Crystal	Symmetry	Case	Functional	Defect formation energy [eV]
tetragonal HfTiN₂	No. 141	neutral missing Ti atom, 32-atom host supercell, chemical potentials taken from the elemental phases	MACE-MPA-0 (machine-learned potential)	2.53